cubic perovskite BaNbO3, DFT-r2SCAN optimised crystal structure by r2SCAN with spin–orbit coupling + Boltzmann transport with a constant mean free path (remark: the same calculation in r2SCAN missed its lab check) → weak-field ordinary Hall coefficient at 295 K -3.23 ×10⁻¹⁰ m³/C
YPd2Si [Pnma], r2SCAN structure, axes c < b < a by r2SCAN + Boltzmann transport with a constant relaxation time (remark: this method missed its lab check on Hall coefficients for a constant mean free path; so anisotropic that a polycrystal's value can lie far from the mean) → ordinary R_H (B ∥ a, B → 0, 295 K) -11.1 ×10⁻¹⁰ m³/C, ordinary R_H (B ∥ b, B → 0, 295 K) 2.53 ×10⁻¹⁰ m³/C, ordinary Hall resistivity per unit field ρ_H/B at 295 K for weak B along c (negative for electron-like conduction) -6.27 ×10⁻¹⁰ m³/C, ordinary Hall coefficient R_0 in the weak-field limit at 295 K, averaged over directions (negative for electron-like carriers) -4.95 ×10⁻¹⁰ m³/C
L11 AgSbTe2, DFT-r2SCAN optimised crystal structure by HSE06 + Boltzmann transport with a constant mean free path (remark: the same calculation in r2SCAN missed its lab check; without dispersion, so weakly bound layers or chains may lie too far apart; the lattice has imaginary phonons at 295 K in one or more functionals; the mean Hall coefficient's sign depends on the scattering that is assumed) → ordinary R_H (B ∥ a, B → 0, 295 K) 11.3 ×10⁻¹⁰ m³/C, ordinary Hall resistivity per unit field ρ_H/B at 295 K for weak B along c (negative for electron-like conduction) 24.8 ×10⁻¹⁰ m³/C, ordinary Hall coefficient R_0 in the weak-field limit at 295 K, averaged over directions (negative for electron-like carriers) 15.8 ×10⁻¹⁰ m³/C
Pt3Al [P4/mbm], r2SCAN structure by r2SCAN + Boltzmann transport with a constant mean free path (remark: this method missed its lab check; the mean Hall coefficient's sign depends on the scattering that is assumed; the bands' parts of the mean Hall coefficient nearly cancel, so unequal scattering could change even its sign) → ordinary R_H (B ∥ a, B → 0, 295 K) -1.55 ×10⁻¹⁰ m³/C, ordinary Hall resistivity per unit field ρ_H/B at 295 K for weak B along c (negative for electron-like conduction) 0.559 ×10⁻¹⁰ m³/C, ordinary Hall coefficient R_0 in the weak-field limit at 295 K, averaged over directions (negative for electron-like carriers) -0.848 ×10⁻¹⁰ m³/C
YCd3 [Fm-3m] by r2SCAN + Boltzmann transport with electron-phonon scattering (remark: this method missed its lab check on Hall coefficients for a constant mean free path) → weak-field ordinary Hall coefficient at 295 K -4.58 ×10⁻¹⁰ m³/C, μ_Hall (T = 295 K, e-ph scattering only) 32 cm² V⁻¹ s⁻¹
K2Hg7 [P-3m1], DFT-r2SCAN optimised crystal structure by r2SCAN + Boltzmann transport with a constant mean free path (remark: this method missed its lab check; the bands' parts of the mean Hall coefficient nearly cancel, so unequal scattering could change even its sign) → ordinary R_H (B ∥ a, B → 0, 295 K) -2.42 ×10⁻¹⁰ m³/C, ordinary Hall resistivity per unit field ρ_H/B at 295 K for weak B along c (negative for electron-like conduction) 2.98 ×10⁻¹⁰ m³/C, ordinary Hall coefficient R_0 in the weak-field limit at 295 K, averaged over directions (negative for electron-like carriers) -0.624 ×10⁻¹⁰ m³/C
YIrSi3 [I4mm], DFT-r2SCAN optimised crystal structure by LAK + Boltzmann transport with a constant mean free path (remark: the same calculation in r2SCAN missed its lab check) → ordinary R_H (B ∥ a, B → 0, 295 K) 0.987 ×10⁻¹⁰ m³/C, ordinary Hall resistivity per unit field ρ_H/B at 295 K for weak B along c (negative for electron-like conduction) 1.41 ×10⁻¹⁰ m³/C, ordinary Hall coefficient R_0 in the weak-field limit at 295 K, averaged over directions (negative for electron-like carriers) 1.13 ×10⁻¹⁰ m³/C
LaRhAs [I41md], DFT-r2SCAN optimised crystal structure by r2SCAN + Boltzmann transport with a constant relaxation time (remark: this method missed its lab check on Hall coefficients for a constant mean free path; a component's sign depends on the scattering that is assumed) → ordinary R_H (B ∥ a, B → 0, 295 K) 3.72 ×10⁻¹⁰ m³/C, ordinary Hall resistivity per unit field ρ_H/B at 295 K for weak B along c (negative for electron-like conduction) -0.837 ×10⁻¹⁰ m³/C, ordinary Hall coefficient R_0 in the weak-field limit at 295 K, averaged over directions (negative for electron-like carriers) 2.20 ×10⁻¹⁰ m³/C
LaMgSi2 [I41/amd], DFT-r2SCAN optimised crystal structure by PBEsol + Boltzmann transport with a constant mean free path (remark: the same calculation in r2SCAN missed its lab check; so anisotropic that a polycrystal's value can lie far from the mean) → ordinary R_H (B ∥ a, B → 0, 295 K) -2.20 ×10⁻¹⁰ m³/C, ordinary Hall resistivity per unit field ρ_H/B at 295 K for weak B along c (negative for electron-like conduction) -4.66 ×10⁻¹⁰ m³/C, ordinary Hall coefficient R_0 in the weak-field limit at 295 K, averaged over directions (negative for electron-like carriers) -3.02 ×10⁻¹⁰ m³/C
V3Co [Pm-3n], r2SCAN structure by HSE06 + Boltzmann transport with a constant relaxation time (remark: the same calculation in r2SCAN missed its lab check on Hall coefficients for a constant mean free path) → weak-field ordinary Hall coefficient at 295 K 3.36 ×10⁻¹⁰ m³/C
ε-TaN [P-62m], DFT-r2SCAN optimised crystal structure by PBEsol + Boltzmann transport with a constant relaxation time (remark: the same calculation in r2SCAN missed its lab check on Hall coefficients for a constant mean free path; the mean Hall coefficient's sign depends on the scattering that is assumed) → ordinary R_H (B ∥ a, B → 0, 295 K) 5.45 ×10⁻¹⁰ m³/C, ordinary Hall resistivity per unit field ρ_H/B at 295 K for weak B along c (negative for electron-like conduction) -0.885 ×10⁻¹⁰ m³/C, ordinary Hall coefficient R_0 in the weak-field limit at 295 K, averaged over directions (negative for electron-like carriers) 3.34 ×10⁻¹⁰ m³/C
Lu2ReC2 [Pnma], r2SCAN structure, axes b < a < c by LAK + Boltzmann transport with a constant mean free path (remark: the same calculation in r2SCAN missed its lab check) → ordinary R_H (B ∥ a, B → 0, 295 K) -1.51 ×10⁻¹⁰ m³/C, ordinary R_H (B ∥ b, B → 0, 295 K) 12.7 ×10⁻¹⁰ m³/C, ordinary Hall resistivity per unit field ρ_H/B at 295 K for weak B along c (negative for electron-like conduction) 0.120 ×10⁻¹⁰ m³/C, ordinary Hall coefficient R_0 in the weak-field limit at 295 K, averaged over directions (negative for electron-like carriers) 3.78 ×10⁻¹⁰ m³/C
MgCu4Sn [F-43m], DFT-r2SCAN optimised crystal structure by LAK + Boltzmann transport with a constant mean free path (remark: the same calculation in r2SCAN missed its lab check; the mean Hall coefficient's sign depends on the scattering that is assumed) → weak-field ordinary Hall coefficient at 295 K 3.48 ×10⁻¹⁰ m³/C
NaPd3H2 [Cmmm], r²SCAN geometry, c < a < b setting by PBEsol + Boltzmann transport with a constant relaxation time (remark: the same calculation in r2SCAN missed its lab check on Hall coefficients for a constant mean free path; the mean Hall coefficient's sign depends on the scattering that is assumed; so anisotropic that a polycrystal's value can lie far from the mean) → ordinary R_H (B ∥ a, B → 0, 295 K) -2.28 ×10⁻¹⁰ m³/C, ordinary R_H (B ∥ b, B → 0, 295 K) -2.29 ×10⁻¹⁰ m³/C, ordinary Hall resistivity per unit field ρ_H/B at 295 K for weak B along c (negative for electron-like conduction) -0.382 ×10⁻¹⁰ m³/C, ordinary Hall coefficient R_0 in the weak-field limit at 295 K, averaged over directions (negative for electron-like carriers) -1.65 ×10⁻¹⁰ m³/C
ScAg2 [I4/mmm], DFT-r2SCAN optimised crystal structure by LAK + Boltzmann transport with a constant relaxation time (remark: the same calculation in r2SCAN missed its lab check on Hall coefficients for a constant mean free path; the mean Hall coefficient's sign depends on the scattering that is assumed) → ordinary R_H (B ∥ a, B → 0, 295 K) -3.12 ×10⁻¹⁰ m³/C, ordinary Hall resistivity per unit field ρ_H/B at 295 K for weak B along c (negative for electron-like conduction) 1.33 ×10⁻¹⁰ m³/C, ordinary Hall coefficient R_0 in the weak-field limit at 295 K, averaged over directions (negative for electron-like carriers) -1.64 ×10⁻¹⁰ m³/C
LuCu2 [Imma], r2SCAN structure, axes a < b < c by r2SCAN + Boltzmann transport with a constant mean free path (remark: this method missed its lab check; the bands' parts of the mean Hall coefficient nearly cancel, so unequal scattering could change even its sign) → ordinary R_H (B ∥ a, B → 0, 295 K) -0.825 ×10⁻¹⁰ m³/C, ordinary R_H (B ∥ b, B → 0, 295 K) 0.870 ×10⁻¹⁰ m³/C, ordinary Hall resistivity per unit field ρ_H/B at 295 K for weak B along c (negative for electron-like conduction) 1.39 ×10⁻¹⁰ m³/C, ordinary Hall coefficient R_0 in the weak-field limit at 295 K, averaged over directions (negative for electron-like carriers) 0.479 ×10⁻¹⁰ m³/C